Compound; Space group; Method; Formation energy [eV/atom]
PdTe4; #123; r2SCAN+rVV10; 0.0
In2GeS5; P63/mmc; r2SCAN+rVV10; -0.5
Pt4CuSb3; #194; r2SCAN+rVV10; -0.3
ZrRu2O6; #58; r²SCAN; -2.0
ZnGa2TiO6; #5; r²SCAN; -2.4
Al2GeSiTe6; #146; r2SCAN+rVV10; -0.3
AgTiVO5; #2; r²SCAN; -2.4
Zr3Be4Si2; #189; r²SCAN; -0.6